Ba2FePtN (P4/mmm), at 4 GPa
functional: LDA
remark: doubtful: differences from other cells or methods may come from unequal k-meshes, smearings or other settings
largest spin moment on one atom: 2.253 μB

bismuth titanium fluoride (BiTiF6) (R-3)
functional: r2SCAN
net magnetic moment: 0.12 μB per atom

Co-Pd-Ni compound Co2Pd3Ni2 (R3m)
functional: SevenNet-l3i5 (machine-learned potential)
volume: 13.1 Å³ per atom

Ge2Bi2S5 (P3m1), P3m1 order with 21% unlike pairs
functional: r2SCAN+rVV10
energy relative to the P-3m1 order with 29% unlike pairs: 55.23 meV/atom

Nb-Cu compound NbCu (P4/nmm)
functional: SevenNet-l3i5 (machine-learned potential)
remark: doubtful: the cell is unstable against strain in DFT
bulk modulus: 155 GPa

LaIrGa2 (Cmcm)
functional: PBEsol
volume: 20.4 Å³ per atom

magnesium tin cadmium selenide (Mg2SnCdSe4) (C2/m), (010) plane strained biaxially by +1.5%, remaining dimensions unchanged
functional: PBEsol
energy relative to the unstrained cell: 4.266 meV/atom
mean in-plane stress, positive in tension: 2.070 GPa

MnRh2WO8 (Cmmm)
functional: r2SCAN
calculated band gap: 0.00 eV